Task: estimate the DFT (r2SCAN) result for Al substituting for Sn in BaSnO3 (space group Imma) (1 in 6) (remark: doubtful).
Answer: substitutional energy -1.0 eV

Q: What does r2SCAN+rVV10 give for palladium at the gold position (next to 10 Au and 2 Cr) in tetragonal CrAu8 (space group I4/mmm) (sublattice concentration 1/24) (remark: doubtful: it includes the strain energy of another functional's geometry)?
A: The substitutional energy is -0.4 eV.

Q: What does DFT (r2SCAN) give for In substituting for Sn in Ca5Sn2Sb (space group Fmmm) (1 in 8)?
A: The substitutional energy is 0.8 eV.

Q: What does DFT-LDA give for lead at the indium position (site 4 of 5) in monoclinic In5AlAs3Sb3 (space group Pm) (sublattice concentration 1/10) (remark: doubtful: it includes the strain energy of another functional's geometry)?
A: The substitutional energy is 0.9 eV.

Q: What does DFT (r2SCAN) give for tin at the aluminum position (6-fold site) in monoclinic Sc3Cu2Al7 (space group C2/m) (sublattice concentration 1/21)?
A: The substitutional energy is 0.8 eV.

Q: What does MACE-MPA-0 (machine-learned potential) give for Pt substituting for Rh (site 1 of 3) in Sr2Rh4CuSb3 (space group C222) (1 in 12)?
A: The substitutional energy is 0.0 eV.

Task: estimate the PET-OMat-S (machine-learned potential) result for Zr substituting for Hf in Hf2IrNi3Si4 (space group P-4m2) (1 in 8).
Answer: substitutional energy -0.3 eV

Q: What does DFT (PBEsol) give for zinc at the tin position in rutile tin dioxide (space group P42/mnm) (sublattice concentration 1/8) (remark: doubtful)?
A: The substitutional energy is 4.9 eV.

Task: estimate the DFT (r2SCAN) result for molybdenum at the cadmium position in stannite Cu2CdGeTe4 (sublattice concentration 1/5) (remark: doubtful).
Answer: substitutional energy 2.4 eV

Q: What does DFT (PBEsol) give for fluorine at the oxygen position (3-fold site) in rhombohedral InMn2GaO6 (space group R3) (sublattice concentration 1/24)?
A: The substitutional energy is -0.1 eV.

Q: What does DFT-LDA give for oxygen at the sulfur position in orthorhombic Ti7As2S2 (space group Imm2) (sublattice concentration 1/6) (remark: doubtful: it includes the strain energy of another functional's geometry)?
A: The substitutional energy is -0.2 eV.

Q: What does PET-OMAD-S (machine-learned potential) give for indium at the palladium position in tetragonal YPdAl5 (space group P4/mmm) (sublattice concentration 1/4)?
A: The substitutional energy is 3.9 eV.

Q: What does DFT (PBEsol) give for Pt substituting for Ag in AgCu6 (space group R-3) (1 in 4)?
A: The substitutional energy is -0.8 eV.

Task: estimate the DFT (PBEsol) result for silicon at the arsenic position in tetragonal In2AsSb (space group P4/nmm) (sublattice concentration 1/8) (remark: doubtful).
Answer: substitutional energy 0.7 eV

Task: estimate the PET-OMat-S (machine-learned potential) result for sodium at the tin position in cubic Ti3Sn (space group Pm-3m) (sublattice concentration 1/8).
Answer: substitutional energy 3.6 eV

Task: estimate the MACE-MPA-0 (machine-learned potential) result for indium at the tin position (site 1 of 2) in rhombohedral MgGeSn2O6 (space group R3) (sublattice concentration 1/8).
Answer: substitutional energy -0.4 eV

Q: What does PET-MAD-S 1.6 (machine-learned potential) give for magnesium at the indium position (site 1 of 2) in tetragonal CaIn6Sn (space group P4/mmm) (sublattice concentration 1/24)?
A: The substitutional energy is 0.0 eV.

Q: What does OFR2 give for zirconium at the lanthanum position in tetragonal LaIrAl3 (space group I4mm) (sublattice concentration 1/5) (remark: doubtful: it includes the strain energy of another functional's geometry)?
A: The substitutional energy is 1.1 eV.

Task: estimate the DFT (PBEsol) result for Zn substituting for Fe in Fe2PtNi (space group I4/mmm) (1 in 16).
Answer: substitutional energy -0.2 eV

Task: estimate the PET-OMat-S (machine-learned potential) result for chromium at the iron position in edgarite (Nb3FeS6) (sublattice concentration 1/4).
Answer: substitutional energy -0.7 eV

Q: What does MS-PBEl give for lead at the yttrium position in cubic yttrium hexaboride (YB6) (space group Pm-3m) (sublattice concentration 1/8) (remark: doubtful: it includes the strain energy of another functional's geometry)?
A: The substitutional energy is 4.1 eV.

Q: What does DFT-LDA give for scandium at the cadmium position in rock salt cadmium sulfide (sublattice concentration 1/16) (remark: doubtful: it includes the strain energy of another functional's geometry)?
A: The substitutional energy is -3.3 eV.

Task: estimate the mBEEF result for mercury at the indium position (next to 3 In and 6 La) in trigonal La3Co2In4 (space group P3) (sublattice concentration 1/12) (remark: doubtful: it includes the strain energy of another functional's geometry).
Answer: substitutional energy -0.3 eV

Task: estimate the hybrid DFT (HSE06) result for Fe substituting for Ru in Ta3Ru (space group Fm-3m) (1 in 8).
Answer: substitutional energy 2.6 eV

Q: What does vdW-DF3-opt2 give for Sb substituting for Si in CdSiP2 (space group I-42d) (1 in 8) (remark: doubtful: it includes the strain energy of another functional's geometry)?
A: The substitutional energy is 2.1 eV.

Q: What does vdW-DF3-opt1 give for In substituting for Al in cubic Laves phase LaAl2 (space group Fd-3m) (1 in 16) (remark: doubtful: it includes the strain energy of another functional's geometry)?
A: The substitutional energy is 0.1 eV.

Q: What does DFT (r2SCAN) give for gallium at the tin position (site 1 of 2) in trigonal Au4Ag5InSn2 (space group P3m1) (sublattice concentration 1/8)?
A: The substitutional energy is -0.5 eV.

Task: estimate the PET-OMAD-S (machine-learned potential) result for chlorine at the selenium position (site 1 of 5) in monoclinic Cd8Se5Te3 (space group Pm) (sublattice concentration 1/10).
Answer: substitutional energy 0.0 eV

Task: estimate the DFT (PBEsol) result for P substituting for Cu in Cu3AsS4 (space group P-43m) (1 in 12).
Answer: substitutional energy 1.1 eV

Task: estimate the r2SCAN+SOC result for titanium at the scandium position in tetragonal Sc2CoAl8 (space group P4/mmm) (sublattice concentration 1/8).
Answer: substitutional energy 0.3 eV

Task: estimate the DFT (PBEsol) result for Ge substituting for P (site 1 of 6) in InAlP2 (space group Cm) (1 in 18) (remark: doubtful).
Answer: substitutional energy 1.6 eV

Q: What does SG4 give for antimony at the copper position in hexagonal Cu3Sn (space group P63/mmc) (sublattice concentration 1/18) (remark: doubtful: it includes the strain energy of another functional's geometry)?
A: The substitutional energy is 1.7 eV.